First-principles data

Mg2In7(10-11) slab (No. 162), 8.4 Å film
functional: PBEsol
remark: doubtful
D(E) averaged from about 0.2 eV below to about 0.2 eV above EF: 0.422 states/eV per atom

Ta2Ni5 (Ibam), (010) surface, 10.9 Å film
functional: LDA
D(E) averaged from about 0.2 eV below to about 0.2 eV above EF: 0.910 states/eV per atom

Ba2Cu2BiS5 (C2/m)
functional: HSE06
D(E) averaged from about 0.2 eV below to about 0.2 eV above EF: 0.228 states/eV per atom

AuSn2Sb(10-10) slab (No. 166), 4.8 Å film
functional: PBEsol
D(E) averaged from about 0.2 eV below to about 0.2 eV above EF: 0.342 states/eV per atom